DFT results

| crystal | space group | system | method | remark | result |
|---|---|---|---|---|---|
| amorphous InGaZnO4 of low density (5.53 g/cm³) | - | Zn atom (bonded to 3 O and 1 H; to 4 O without the defect; 1.74 Å from the defect) at interstitial H (charge -1; as H on metal; nearest metals Zn at 1.6 Å, Zn at 1.7 Å, In at 2.3 Å, Ga at 3.3 Å and Zn at 3.5 Å) | r2SCAN | not checked against measurements; a learned potential made the glass; usually not the lowest form at this charge; without the cell's charged background, about 0.2 eV higher per unit of positive charge; with the core hole its sign may differ | ΔE_B(Zn 1s, initial state) with respect to the pristine-film Zn average 0.11 eV; ΔE_B(Zn 1s, initial state) with respect to the same site in the defect-free cell 0.13 eV |
| bare Mo(110) surface | - | inhibitor layer of (diethylamino)trimethylsilane (bound by SiMe3(NEt2) → C4H10N* + SiC3H9*), 1.54 nm² cell, 0.7 molecules per nm² | r2SCAN+rVV10 | - | work function Φ 3.74 eV |
| copper interstitial in amorphous La2Si2O7 | - | charge 0, mean over cells | HSE06 on r2SCAN geometries | not checked against measurements; a learned potential made the glass; charge or spin leaves the guest in some cells | activation barrier for moving 10 Å from the ground-state site 1.68 eV |
| aqueous cleavage of the Si-Si bond of SiH3-SiH3 (a cluster model of silicon) by HF with acetic acid | - | 3 further explicit waters, etchant at 1 mol/L, its parts already together, direct path with no adduct | B3LYP-D4/C-PCM | this method missed its lab check | Gibbs free energy increase at 25 °C between the two points that define the ωB97M-V barrier 122.7 kJ/mol |
| alpha-quartz SiO2 | P3221 | C on Si's site next to N on O's site, charge -1, C1 symmetry, local vibrational mode: the 2nd highest of 4, in a phonon gap | PBEsol at r2SCAN's lattice | its lab check passed, but had no case like this; the structure may be metastable in r2SCAN | harmonic frequency ω 982 cm⁻¹ |
| monoclinic hafnia | P2_1/c, No. 14 | C-on-Hf substitution, neutral, C relaxed off the site, like an interstitial beside a vacancy, 1e20 defects/cm³ | PBEsol (partly with r2SCAN force constants) + T-matrix and Boltzmann transport | the same calculation in r2SCAN missed its lab check; the host's anharmonic force constants fit less well than usual | mean defect-induced phonon scattering rate at 1.5 THz 13 ns⁻¹; mean defect-induced phonon scattering rate at 2 THz 43 ns⁻¹; mean defect-induced phonon scattering rate at 3 THz 100 ns⁻¹; mean defect-induced phonon scattering rate at 4 THz 110 ns⁻¹; mean defect-induced phonon scattering rate at 6 THz 140 ns⁻¹; mean defect-induced phonon scattering rate at 8 THz 140 ns⁻¹ |
| bare RuAl(110) | - | surface Al atom (bonded to 6 Ru and 3 Al, and to S of the adsorbate; level with the adsorbate-free surface's top heavy atom) beside reacted H2S (split into S (on Al and Ru) and 2 × H (on Ru)), coverage 1.00 per nm² | r2SCAN on r2SCAN+rVV10 geometries | other products may be lower | ground-state QTAIM charge of Al 1.92 e; Al Bader charge (core-hole state, incl. hole charge) 0.64 e |
| diamond cubic silicon | - | Ge–vacancy pair, charge -1, spin 3/2, about C3v symmetry, nucleus: Si with 3 Si at 2.36 to 2.37 Å, with the most spin, mean of 3 alike | HSE06 | the ground state is unsure | Voronoi spin population of the atom 0.457 electrons; integrated s spin density inside the atomic PAW sphere 0.052 electrons; N_p↑ − N_p↓ in the atom's PAW sphere 0.141 electrons; d-orbital spin population in the atom's PAW sphere 0.001 electrons |
| scandium atom replacing molybdenum in a free-standing 2H-MoS2 monolayer | - | - | rev-vdW-DF2 | such values missed their lab check | transition level ε(+1/0) measured from the VBM -0.14 eV; transition level ε(+1/0) measured down from the CBM 1.87 eV; Fermi-level position of the +1/0 charge-state transition, with the vacuum level as zero -6.30 eV; transition level ε(0/-1) measured from the VBM 0.68 eV; transition level ε(0/-1) measured down from the CBM 1.04 eV; Fermi-level position of the 0/-1 charge-state transition, with the vacuum level as zero -5.48 eV |
| monoclinic ZrO2 | P21/c | Te on O's site, in its lowest form at each charge | HSE06 | not checked against measurements | lowest eigenvalue of the elastic dipole tensor in charge state +2, with the Fermi level at the VBM (positive for lattice expansion) 20.6 eV; intermediate principal value of the elastic dipole tensor (positive = expansive) for charge state +2, Fermi level at the VBM 22.1 eV; maximum eigenvalue of the elastic dipole tensor P_ij for q = +2 and E_F = E_VBM (positive = expansive) 28.0 eV |
| product complex (PC) for the ligand exchange SiH2Cl2(g) + AlI3(g) → SiH2ClI(g) + AlClI2(g) | - | singlet | ωB97X-D3(BJ) | - | entropy with respect to the infinitely separated reactants (298 K, 1 bar) -152.8 J/(mol K); Hirshfeld partial charge summed over the first reactant's atoms -0.06 e |
| thermal ALD of MoSi2 on Si-terminated hexagonal MoSi2(10-11) from MoCl4, then SiHCl3, then H2 | - | doses: 10 Pa for 2 s then 100 Pa for 10 s then 100 Pa for 10 s, with 5 s purges | a mean-field microkinetic model on optB88-vdW//rev-vdW-DF2 (worse than guessing on published processes) | this model missed its lab check; some by-products' volatility is assumed; saturation is unsure, as dense layers rebuild the surface; self-limited growth, off the film's composition | net GPC (Mo, 200 °C) 1.6 atoms/nm²; net GPC (Si, 200 °C) 0.55 atoms/nm² |
| NH2/NH-terminated β-Si3N4(0001) with 6.0 NH2 nm⁻² and 6.0 NH nm⁻² | - | surface N atom (bonded to 2 H and Si, and to Si of the adsorbate; donating an H bond to N; level with the adsorbate-free surface's top heavy atom) beside intact adsorbed SiCl4, coverage 0.67 per nm² | r2SCAN+rVV10 | - | distance from N to its nearest bonded H neighbour 1.02 Å; longest N–H bond 1.06 Å; length of the N–Si bond 1.86 Å; d(N–Si_ads) 1.84 Å; H···N hydrogen-bond length (as donor) 1.72 Å |
| reaction of adsorbed TiCl4 with adsorbed AlCl2 to give adsorbed AlCl3 and adsorbed TiCl3 on Al-terminated γ-TiAl(110) | - | - | harmonic transition-state theory on RPBE//rev-vdW-DF2 | may include the slab's own magnetism | log10 of the reverse reaction rate per site in s⁻¹ at unit coverages and 300 °C 9.4 |
| gas-phase reaction Cr(CO)5(NCMe) → Cr(CO)4(NCMe) + CO | - | NCMe: acetonitrile | r2SCAN-D4//PBE0-D3(BJ) | this method missed its lab check | reaction enthalpy for bond cleavage at 298 K 167.4 kJ/mol |
| wurtzite gallium(III) nitride | - | Co-on-Ga substitution, charge -1, spin 3/2, about C3v symmetry, nucleus: Ga with 4 N at 1.91 to 1.97 Å, 3.17 Å from the atom with the most spin, mean of 3 alike | r2SCAN on HSE06 geometries | - | C_Q(⁶⁹Ga) -12.7 MHz; Voronoi spin population of the atom 0.004 electrons |
| gaseous OsOF2 | - | name: difluorooxoosmium | ωB97M-V//ωB97X-D3(BJ) | - | Os(5d) character of the hole left by vertical ionisation 82 %; F(2p) character of the hole left by vertical ionisation 18 %; rms radius of the hole orbital for vertical ionization 1.2 Å |
| 4H-silicon carbide | P6_3mc, No. 186 | Ir-on-Si substitution, 4H polytype, hexagonal (h) Si site, charge +1, no free-carrier scattering, averaged over directions | HSE06 (partly with r2SCAN force constants) + T-matrix and Boltzmann transport | the same calculation in r2SCAN missed its lab check on dopants that give free carriers; the defect's scattering is probably a little low; from a small supercell, whose images affect the defect strongly | lattice thermal conductivity κ_L (300 K, 1e17 defects/cm³) 464 W/(m·K); κ_L at room temperature with 1 × 10¹⁸ defects/cm³ 426 W/(m·K); lattice thermal conductivity κ_l (300 K, 1e19 defects/cm³) 318 W/(m·K); phonon thermal conductivity at room temperature and a defect density of 1 × 10²⁰ cm⁻³ 145 W/(m·K) |
| a-InZnO (In:Zn = 1:2) | - | O atom (bonded to 3 In and 1 Zn; 3.22 Å from the defect) at an O vacancy (charge 0; the missing O was bonded to 2 In and 2 Zn; nearest metals Zn at 1.7 Å, In at 1.8 Å, In at 2.1 Å, Zn at 2.9 Å and Zn at 3.5 Å) | HSE06 on r2SCAN geometries | such values missed their lab check; a learned potential made the glass; it may ionize in a larger cell; the sign means little, as η is near 1 | nuclear quadrupole coupling constant C_Q of ¹⁷O 1.98 MHz |
| single O2 molecule on a free-standing h-BN monolayer with a pore formed by removing one six-membered ring and passivating each of the 6 edge atoms with one H | - | in its physisorption well | HSE06-D3(BJ) on r2SCAN+rVV10 geometries | the molecule can also react with the sheet | net magnetic moment 2 Bohr magnetons; calculated HOMO–LUMO gap at the Γ point in a periodic sheet of 72 atoms 2.99 eV |
| bare NiSi(010), in the setting Pnma, whose b is the shortest axis | - | surface Ni atom (bonded to 4 Si, and to F of the adsorbate; 0.1 Å above the adsorbate-free surface's top heavy atom) beside intact adsorbed MoF6, coverage 0.89 per nm² | r2SCAN on r2SCAN+rVV10 geometries | the thin slab distorts; the surface is metastable, as it has a lower form; partly dissociated, with a bond stretched by over 18%; at best metastable, as a reacted form is lower | ground-state QTAIM charge of Ni -0.30 e; Ni Bader charge (core-hole state, incl. hole charge) 0.07 e |
| AlN(10-10) with NH2 and H coadsorbed one per site on all first-layer Al and N atoms respectively | - | band of the symmetric N-H stretch of NH2 bonded to Al and Hf (one mode per cell) at the reacting site after the step N-H* + HfCl4 → N-HfCl3* + HCl, 0.9 nm² cell | HSE06-D3(BJ) | the product may have lower forms | harmonic frequency ω 3455 cm⁻¹ |
| SiH2F* → SiH2* + F* on Ru(0001) | - | - | RPBE//rev-vdW-DF2 | not checked against measurements | energy change of the surface reaction, each species adsorbed on its own 1.19 eV |
| Ti substituting for one Mo atom at a depth of 4.1 Å in Si-terminated Mo3Si(110) | - | - | rev-vdW-DF2 | this method missed its lab check on pure metals | energy to replace one molybdenum atom with titanium using the elemental solids as reservoirs -0.85 eV |
| Cl⁺ fragment ion production via e⁻ + TaCl4(NH2) → TaCl3(NH2) + Cl⁺ + 2e⁻ in the gas phase | - | - | B2GP-PLYP-D3(BJ)//ωB97X-D3(BJ) | not checked against measurements | thermochemical threshold E_th(0 K) 16.90 eV |
| bare bixbyite In2O3(111) | - | surface In atom (bonded to 5 O, and to S of the adsorbate; 0.8 Å below the adsorbate-free surface's top heavy atom; one of 2 alike) beside reacted EtSH (split into C2H5S (on In) and H (on O)), coverage 0.56 per nm² | PBEsol ΔSCF on r2SCAN+rVV10 geometries | its lab check passed, but had no case like this; its calibration, in a metal, may not carry over; other products may be lower | In 3d5/2 binding energy (referenced to the vacuum level of the adsorbate-free surface, calibrated to one measured line) 449.35 eV |
| fragmentation of an isolated W(CO)2(NO) molecule into W(CO)2⁻ and NO upon electron attachment | - | - | B2GP-PLYP-D3(BJ)//ωB97X-D3(BJ) | not checked against measurements; spin-contaminated | thermochemical threshold E_th(0 K) 1.85 eV |
| H at the Σ5 (310)[001] symmetric tilt grain boundary in fcc Cu | - | interstitial, 2.47 solute atoms per nm² | LAK + Landauer transport | the same calculation in r2SCAN missed its lab check on pure metals' clean boundaries; may not be converged | Δγ_GB (specific resistance change from the clean GB) 0.059 fΩ m²; specific resistance 0.216 fΩ m²; ⟨R⟩, average electron reflection probability 19.8 %; Landauer conductance divided by cross-sectional area 0.9151 ×10¹⁵ S/m² |
| the gas-phase reaction Hf(CH3O)(MeCp)2(CH3) → Hf(cyclo[C(CH2)CHCHCHCH])(MeCp)(CH3) + CH3OH | - | - | ωB97M-V//PBE0-D3(BJ) | not checked against measurements | heat of reaction, ΔH, at 298 K 236.7 kJ/mol |
| reaction GeHFCl(g) → GeHCl(g) + F(g) | - | - | CCSD(T)//ωB97X-D3(BJ) | not checked against measurements | bond strength (BDE, 0 K) 3.81 eV |
| Pt | Fm-3m | free-standing 0.64 nm diameter [110] nanowire, 6 atoms per repeat | r2SCAN on rescaled PBEsol geometries | - | Fermi-level DOS per atom 1.25 states/(eV atom) |
| pristine Al(111) | - | Cl atom (in ClH2Si; bonded to Si, and to Al of the surface) of reacted SiH2Cl2 (split into ClH2Si (on Al) and Cl (on Al)), coverage 0.91 per nm² | r2SCAN ΔSCF on r2SCAN+rVV10 geometries | not checked against measurements; other products may be lower | Cl 2p3/2 binding energy shift relative to Cl bonded to Si in gas-phase SiH2Cl2 (work function of the adsorbate-free surface added) -3.01 eV; initial-state component of the Cl 2p3/2 binding energy shift with respect to Cl bound to Si in gaseous SiH2Cl2, vacuum-referenced by adding the adsorbate-free surface's work function -0.17 eV; Cl 2p3/2 BE shift due to final-state effects, referenced to Cl bound to Si in SiH2Cl2 vapor (WF of the adsorbate-free surface added to the BE) -2.84 eV |